## Na2MnGe2Se6 in I4/mcm, no. 140
r2SCAN+rVV10 results
density: 4.20 g/cm³
energy above competing phases: 6 meV/atom
cohesive energy: 3.47 eV/atom
experiment: Na2MnGe2Se6 (tetragonal): density 4.15 g/cm³ (153 K, calculated from X-ray cell)

## TlCr2O4 in Fd-3m, no. 227
r2SCAN+U results
remark: the magnetic order is undecided
net moment: 0.00 μB/atom

## Pb3Zn3(TeO6)(PO4)2 in P321, no. 150
r2SCAN+rVV10 results
calculated least direct gap: 3.92 eV
experiment: band gap 4.9 eV (trigonal)

## LiMnS2 in C2/m, no. 12, u: 4.0, kelvin: 600
PBEsol+DMFT at 600 K with U = 4 eV results
magnetic ions' share of the states at the poorer edge of the gap by DMFT, taken as 0 if there is no gap or a wide band sets it: 44 %

## SrIn2O4 (strontium indate) in Pnma, no. 62
r2SCANh results
energy of formation: -2.24 eV/atom

## CoNiSi in P-62m, no. 189
GGA-PBE results
calculated band gap: 0.00 eV

## Na2CdS2 in Iba2, no. 45, ion: Na, by: vacancy, directions: 1
r2SCAN (on a learned potential's structures, which DFT didn't relax again where its forces were small, with any size correction from that potential's own relaxations) results
migration barrier for Na by vacancies: 0.05 eV

## V3Cr2OsSi2 in C2, no. 5
r²SCAN results
largest atomic moment: 0.91 μB
magnetisation: 0.08 T
size of the spin polarisation at Fermi level: 4 %

## Ba2TiReO6 in Fm-3m, no. 225
r2SCAN+U results
density: 7.73 g/cm³
states at Fermi level: 0.059 per eV per atom

## Ca2GdF7 in Immm, no. 71
r²SCAN results
calculated band gap: 5.34 eV

## ZrNbNi in Pnma, no. 62
r²SCAN results
density: 7.80 g/cm³
energy above competing phases: 147 meV/atom
cohesive energy: 5.75 eV/atom
states at Fermi level: 1.21 per eV per atom

## LiMnGe in P63/mmc, no. 194
r²SCAN results
density: 4.84 g/cm³
energy above competing phases: -17 meV/atom
cohesive energy: 3.20 eV/atom
states at Fermi level: 0.21 per eV per atom

## Mg(OH)2 in Pmn21
HSE results
calculated band gap: 5.87 eV

## LaCu5S4 in P2/c, no. 13
GGA-PBE results
net moment: 0.00 μB/atom

## Cs2BaSn4 in P21/m, no. 11
GGA-PBE results
energy of formation: -0.37 eV/atom

## Li5Ca2Zr3N7 in R3m, no. 160
GGA-PBEsol results
net moment: 0.00 μB/atom

## Na2LiFe2O5 in P1
r²SCAN results
energy of formation: -1.70 eV/atom

## SmPt6In in P4/mmm
r²SCAN results
density: 17.54 g/cm³
energy above competing phases: 38 meV/atom
states at Fermi level: 0.70 per eV per atom

## Lu3PbB in Pm-3m, no. 221
r²SCAN results
shear modulus: 63.4 GPa
Young's modulus: 148 GPa

## Mg3CdZnTe5 in R3m, no. 160
r²SCAN results
volume: 33.0 Å³/atom

## AuCl (gold(I) chloride) in Cmcm, no. 63
r2SCAN+D4 results
net moment: 0.00 μB/atom

## Nb2InC MAX phase in P63/mmc
DFT-LDA results
energy of formation: -0.52 eV/atom

## NaAu2Si2 in I4/mmm, no. 139
r²SCAN results
volume: 18.7 Å³/atom

## NaMn2AsTe in I4mm, no. 107
r²SCAN results
density: 4.47 g/cm³
cohesive energy: 3.18 eV/atom